First-principles data

| crystal | space group | system | functional | remark | result |
|---|---|---|---|---|---|
| Mo(110)-(2×1) with 0.5 ML of O in threefold hollow sites | - | C atom (bonded to 3 H and Si; one of 3 alike) of intact adsorbed SiHMe3, coverage 0.89 per nm² | r2SCAN on r2SCAN+rVV10 geometries | at best metastable, as a reacted form is lower | atoms-in-molecules (AIM) charge on C in the ground state -0.80 e; full span of initial-state C 1s XPS shifts within the set of like atoms (highest − lowest) 0.13 eV |
| (101) surface of α-cristobalite SiO2 with a single-silanol density of 4.9 nm⁻² | - | C atom (bonded to H, O and 2 C; one of 4 alike) of intact adsorbed Hf(OiPr)4, coverage 0.61 per nm² | r2SCAN on r2SCAN+rVV10 geometries | at best metastable, as a reacted form is lower | atoms-in-molecules (AIM) charge on C in the ground state 0.62 e; atoms-in-molecules (AIM) charge on C with the core vacancy present and its charge counted -0.54 e; adsorbate's uptake of Bader electrons in response to core ionisation (overstates the charge transfer) 0.06; full span of initial-state C 1s XPS shifts within the set of like atoms (highest − lowest) 0.10 eV |
| hydroxylated α-Al2O3 (0001) facet with bridge-bonded OH at a surface concentration of 15.3/nm² | - | C atom (in C8H11O2Si; bonded to H and 2 C; one of 5 alike) of the adsorbed product of the step O-H* + SiPh(OMe)3 → O-SiPh(OMe)2* + MeOH, coverage 0.73 per nm² | r2SCAN on r2SCAN+rVV10 geometries | the product may have lower forms | atoms-in-molecules (AIM) charge on C in the ground state -0.01 e; atoms-in-molecules (AIM) charge on C with the core vacancy present and its charge counted -1.24 e; adsorbate's uptake of Bader electrons in response to core ionisation (overstates the charge transfer) 0.11; full span of initial-state C 1s XPS shifts within the set of like atoms (highest − lowest) 0.13 eV |
| β-Si3N4 (0001) with surface densities of 6.0 nm⁻² for NH2 and 6.0 nm⁻² for NH | - | C atom (in C12H30HfN3; bonded to 2 H, N and C; one of 6 alike) of the adsorbed product of the step N-H* + Hf(NEt2)4 → N-Hf(NEt2)3* + HNEt2, coverage 0.67 per nm² | r2SCAN on r2SCAN+rVV10 geometries | the product may have lower forms | atoms-in-molecules (AIM) charge on C in the ground state 0.41 e; atoms-in-molecules (AIM) charge on C with the core vacancy present and its charge counted -0.71 e; adsorbate's uptake of Bader electrons in response to core ionisation (overstates the charge transfer) 0.10; full span of initial-state C 1s XPS shifts within the set of like atoms (highest − lowest) 0.42 eV |
| bare (0001)-oriented ruthenium surface | - | C atom (in C6H7; bonded to 3 H and C) of reacted Pt(MeCp)Me3 (split into C2H6Pt (on Ru), C6H7 (on Ru) and CH3 (on Ru)), coverage 0.99 per nm² | r2SCAN on r2SCAN+rVV10 geometries | other products may be lower | atoms-in-molecules (AIM) charge on C in the ground state 0.01 e; atoms-in-molecules (AIM) charge on C with the core vacancy present and its charge counted -1.13 e; adsorbate's uptake of Bader electrons in response to core ionisation (overstates the charge transfer) 0.72 |
| InAs | F-43m | C on As's site at the intrinsic stacking fault on (111), charge -1 | r2SCAN (VASP) | - | Bader charge of C at the site nearest the fault plane -1.2 e; minimum C–In separation for the site nearest the fault plane 2.256 angstrom; off-site shift Δr(C) at the site closest to the fault 0.00 angstrom; Bader charge on C in the bulk-like region far from the fault -1.1 e; smallest carbon–indium separation well away from the fault 2.255 angstrom; C off-site displacement (far from the fault plane) 0.01 angstrom |
| bare (111)-oriented rhodium surface | - | C atom (bonded to 3 H and C; C-C 1.51 Å) of intact adsorbed acetylacetone (enol), coverage 1.01 per nm² | r2SCAN on r2SCAN+rVV10 geometries | - | atoms-in-molecules (AIM) charge on C in the ground state -0.01 e; atoms-in-molecules (AIM) charge on C with the core vacancy present and its charge counted -1.12 e; adsorbate's uptake of Bader electrons in response to core ionisation (overstates the charge transfer) 0.60 |
| bare NiAl(110) | - | C atom (bonded to 2 O and C) of intact adsorbed EtCOOH, coverage 1.08 per nm² | r2SCAN on r2SCAN+rVV10 geometries | - | atoms-in-molecules (AIM) charge on C in the ground state 1.58 e; atoms-in-molecules (AIM) charge on C with the core vacancy present and its charge counted 0.34 e; adsorbate's uptake of Bader electrons in response to core ionisation (overstates the charge transfer) 1.03 |